Computed values

amorphous InGaZnO_x (In/Ga/Zn molar ratio 2/3/1), O atom (bonded to 2 In, 1 Ga and 1 Zn; 3.71 Å from the defect) at interstitial H (charge +1; as a hydroxyl; nearest metals Ga at 2.5 Å, Ga at 2.6 Å, Ga at 2.6 Å, Zn at 2.7 Å and In at 2.8 Å)
functional: LAK on r²SCAN geometries
remark: such values missed their lab check; a learned potential made the glass
¹⁷O C_Q: 4.01 MHz

amorphous indium-gallium oxide (1:5 In:Ga), O atom (bonded to 1 In and 2 Ga; 1.75 Å from the defect) at an O vacancy (charge +2; the missing O was bonded to 3 Ga; nearest metals Ga at 1.6 Å, Ga at 2.4 Å, Ga at 3.1 Å, In at 3.3 Å and Ga at 3.6 Å)
functional: LAK on r²SCAN geometries
remark: such values missed their lab check; a learned potential made the glass; includes a lasting rearrangement of the glass
¹⁷O C_Q: 4.97 MHz

a-Ga<sub>2</sub>O<sub>3</sub>, O atom (bonded to 3 Ga; to 4 Ga without the defect; 2.42 Å from the defect) at an O vacancy (charge +2; the missing O was bonded to 3 Ga; nearest metals Ga at 1.9 Å, Ga at 1.9 Å, Ga at 2.0 Å, Ga at 3.1 Å and Ga at 3.2 Å)
functional: LAK on r²SCAN geometries
remark: such values missed their lab check; a learned potential made the glass
¹⁷O C_Q: 2.70 MHz

amorphous InGaZnO_x (In/Ga/Zn molar ratio 5/1/6), O atom (bonded to 1 In and 3 Zn; 3.09 Å from the defect) at two interstitial H from a split H2 (charge 0; as one H on metal and a hydroxyl; the metals nearest to either H are Zn at 1.7 Å, Zn at 1.8 Å, In at 2.7 Å, Zn at 2.7 Å and Zn at 2.7 Å)
functional: HSE06 on r²SCAN geometries
remark: such values missed their lab check; a learned potential made the glass; the sign means little, as η is near 1
¹⁷O C_Q: 2.96 MHz

amorphous InGaZnO_x (In/Ga/Zn molar ratio 10/1/1), O atom (bonded to 2 In and 1 Ga at 1.93 to 2.13 Å), defect-free quenched configuration #5
functional: r²SCAN with semicore states
remark: such values missed their lab check; a learned potential made the glass
¹⁷O C_Q: -4.17 MHz

amorphous Ga-Zn oxide (Ga:Zn = 1:2), O atom (bonded to 1 Ga and 3 Zn; 3.18 Å from the defect) at an O vacancy (charge 0; the missing O was bonded to 1 Ga and 3 Zn; nearest metals Zn at 1.6 Å, Zn at 1.7 Å, Ga at 1.8 Å, Zn at 2.3 Å and Zn at 3.5 Å)
functional: LAK on r²SCAN geometries
remark: such values missed their lab check; a learned potential made the glass
¹⁷O C_Q: -3.13 MHz

amorphous InGaZnO_x (In/Ga/Zn molar ratio 3/1/2), O atom (bonded to 3 In and 1 Ga; 2.69 Å from the defect) at an O vacancy with one H 2.1 Å away (charge -1; as H on metal; the missing O was bonded to 3 In; the metals nearest to the vacant site are In at 1.8 Å, In at 2.1 Å, In at 2.5 Å, In at 3.7 Å and In at 3.7 Å)
functional: HSE06 on r²SCAN geometries
remark: such values missed their lab check; a learned potential made the glass; the structure isn't a minimum in HSE06; it may ionize in a larger cell; metals trap two of the electrons, and in HSE06 such forms are almost never as stable as charge +1
¹⁷O C_Q: 2.79 MHz

amorphous indium-zinc oxide (1:5 In:Zn), O atom (bonded to 2 In and 1 Zn at 1.96 to 2.14 Å), defect-free quenched configuration #3
functional: LAK on r²SCAN geometries
remark: such values missed their lab check; a learned potential made the glass
¹⁷O C_Q: 5.00 MHz

amorphous gallium-zinc oxide (2:1 Ga:Zn), O atom (bonded to 2 Ga and 1 Zn; 2.89 Å from the defect) at interstitial H (charge +1; as a hydroxyl; nearest metals Ga at 2.5 Å, Zn at 2.6 Å, Ga at 3.2 Å, Zn at 3.3 Å and Ga at 3.3 Å)
functional: HSE06 on r²SCAN geometries
remark: such values missed their lab check; a learned potential made the glass; includes a lasting rearrangement of the glass; the sign means little, as η is near 1
¹⁷O C_Q: 5.01 MHz

amorphous Ga-Zn oxide (Ga:Zn = 5:1), O atom (bonded to 3 Ga at 1.89 to 1.94 Å), defect-free, quenched sample 7
functional: r²SCAN with semicore states
remark: such values missed their lab check; a learned potential made the glass
¹⁷O C_Q: 6.96 MHz

amorphous In-Ga-Zn oxide (In:Ga:Zn = 1:3:6), O atom (bonded to 1 Ga and 3 Zn; 3.03 Å from the defect) at interstitial H (charge -1; as H on metal; nearest metals Zn at 1.6 Å, In at 2.2 Å, Zn at 2.6 Å, Ga at 2.7 Å and Ga at 3.1 Å)
functional: HSE06 on r²SCAN geometries
remark: such values missed their lab check; a learned potential made the glass; usually not the lowest form at this charge; includes a lasting rearrangement of the glass
¹⁷O C_Q: 2.71 MHz

amorphous gallium-zinc oxide (1:1 Ga:Zn), O atom (bonded to 2 Ga and 1 Zn; 2.74 Å from the defect) at interstitial H (charge -1; as H on metal; nearest metals Zn at 1.6 Å, Zn at 2.0 Å, Zn at 3.2 Å, Ga at 3.2 Å and Zn at 3.5 Å)
functional: LAK on r²SCAN geometries
remark: such values missed their lab check; a learned potential made the glass; usually not the lowest form at this charge
¹⁷O C_Q: 4.59 MHz

amorphous InGaZnO_x (In/Ga/Zn molar ratio 2/1/2), O atom (bonded to 2 In and 2 Zn at 1.95 to 2.21 Å), defect-free quenched configuration #6
functional: LAK on r²SCAN geometries
remark: such values missed their lab check; a learned potential made the glass
¹⁷O C_Q: 1.34 MHz

amorphous indium-zinc oxide (1:2 In:Zn), O atom (bonded to 1 In and 3 Zn; 3.08 Å from the defect) at an O vacancy (charge +2; the missing O was bonded to 4 Zn; nearest metals Zn at 2.0 Å, Zn at 2.4 Å, Zn at 2.8 Å, Zn at 2.8 Å and Zn at 3.1 Å)
functional: HSE06 on r²SCAN geometries
remark: such values missed their lab check; a learned potential made the glass; includes a lasting rearrangement of the glass
¹⁷O C_Q: -2.56 MHz

amorphous In-Ga oxide (In:Ga = 1:2), O atom (bonded to 2 In and 1 Ga; 3.76 Å from the defect) (the higher in coupling of 2 such) at interstitial H (charge +1; as a hydroxyl; nearest metals Ga at 2.2 Å, Ga at 2.4 Å, Ga at 2.5 Å, In at 2.9 Å and Ga at 3.3 Å)
functional: r²SCAN
remark: such values missed their lab check; a learned potential made the glass
¹⁷O C_Q: 5.95 MHz
EFG asymmetry parameter η: 0.38

amorphous In-Ga-Zn oxide (In:Ga:Zn = 4:1:1), O atom (bonded to 2 In and 1 Ga; to 2 In and 2 Ga without the defect; 2.51 Å from the defect) at an O vacancy with one H 3.5 Å away (charge -1; as H on metal; the missing O was bonded to 2 In and 1 Ga; the metals nearest to the vacant site are In at 1.7 Å, In at 1.8 Å, In at 2.1 Å, In at 3.0 Å and In at 3.6 Å)
functional: r²SCAN
remark: such values missed their lab check; a learned potential made the glass; it may ionize in a larger cell; metals trap two of the electrons, and in HSE06 such forms are almost never as stable as charge +1
¹⁷O C_Q: 4.54 MHz
EFG asymmetry parameter η: 0.15

amorphous In-Ga-Zn oxide (In:Ga:Zn = 1:1:4), O atom (bonded to 1 In, 1 Ga and 2 Zn; 3.58 Å from the defect) at an O vacancy (charge +2; the missing O was bonded to 1 Ga and 2 Zn; nearest metals Zn at 2.1 Å, Zn at 2.3 Å, Ga at 2.9 Å, Zn at 3.1 Å and Zn at 3.2 Å)
functional: r²SCAN
remark: such values missed their lab check; a learned potential made the glass
¹⁷O C_Q: 3.07 MHz
EFG asymmetry parameter η: 0.24

amorphous indium-zinc oxide (2:1 In:Zn), O atom (bonded to 1 In and 2 Zn; to 1 In and 3 Zn without the defect; 3.54 Å from the defect) at an O vacancy holding one H (charge +1; as H on metal; the missing O was bonded to 2 In and 1 Zn; nearest metals Zn at 1.8 Å, In at 2.1 Å, In at 2.6 Å, In at 3.7 Å and Zn at 3.8 Å)
functional: HSE06 on r²SCAN geometries
remark: such values missed their lab check; a learned potential made the glass; includes a lasting rearrangement of the glass
¹⁷O C_Q: 2.31 MHz

amorphous InGaZnO_x (In/Ga/Zn molar ratio 1/2/1), O atom (bonded to 1 In and 2 Ga; 2.84 Å from the defect) at interstitial H (charge -1; as H on metal; nearest metals Ga at 1.6 Å, Zn at 2.2 Å, Zn at 2.6 Å, Ga at 3.1 Å and Ga at 3.2 Å)
functional: LAK on r²SCAN geometries
remark: such values missed their lab check; a learned potential made the glass; usually not the lowest form at this charge; includes a lasting rearrangement of the glass
¹⁷O C_Q: 4.60 MHz

amorphous InGaZnO_x (In/Ga/Zn molar ratio 3/1/1), O atom (bonded to 2 In and 1 Zn at 1.89 to 2.12 Å), defect-free quenched configuration #5
functional: LAK on r²SCAN geometries
remark: such values missed their lab check; a learned potential made the glass; the sign means little, as η is near 1
¹⁷O C_Q: -4.81 MHz

amorphous InGaZnO_x (In/Ga/Zn molar ratio 1/3/2), O atom (bonded to 2 In, 1 Ga and 1 Zn; 3.43 Å from the defect) at an O vacancy (charge 0; the missing O was bonded to 2 In and 1 Ga; nearest metals In at 1.3 Å, In at 1.8 Å, Ga at 2.9 Å, Zn at 3.3 Å and Zn at 3.5 Å)
functional: r²SCAN
remark: such values missed their lab check; a learned potential made the glass
¹⁷O C_Q: -2.75 MHz
EFG asymmetry parameter η: 0.49

amorphous gallium-zinc oxide (1:5 Ga:Zn), O atom (bonded to 1 Ga and 3 Zn; to 1 Ga and 2 Zn without the defect; 3.55 Å from the defect) at interstitial H (charge +1; as a hydroxyl; nearest metals Zn at 2.5 Å, Ga at 2.5 Å, Zn at 2.5 Å, Zn at 2.6 Å and Zn at 2.7 Å)
functional: r²SCAN
remark: such values missed their lab check; a learned potential made the glass
¹⁷O C_Q: 3.07 MHz
EFG asymmetry parameter η: 0.34

amorphous InGaZnO_x (In/Ga/Zn molar ratio 1/1/2), O atom (bonded to 2 In and 2 Zn; 3.84 Å from the defect) at an O vacancy (charge 0; the missing O was bonded to 1 In, 1 Ga and 2 Zn; nearest metals Zn at 1.8 Å, In at 1.9 Å, Zn at 1.9 Å, Ga at 2.5 Å and Zn at 3.4 Å)
functional: HSE06 on r²SCAN geometries
remark: such values missed their lab check; a learned potential made the glass
¹⁷O C_Q: -1.23 MHz

amorphous InGaZnO_x (In/Ga/Zn molar ratio 3/2/1), O atom (bonded to 1 In, 1 Ga and 1 Zn; 2.73 Å from the defect) at an O vacancy (charge +2; the missing O was bonded to 1 In, 2 Ga and 1 Zn; nearest metals In at 2.3 Å, Ga at 2.3 Å, Ga at 2.4 Å, Zn at 2.9 Å and Ga at 3.0 Å)
functional: HSE06 on r²SCAN geometries
remark: such values missed their lab check; a learned potential made the glass
¹⁷O C_Q: 5.93 MHz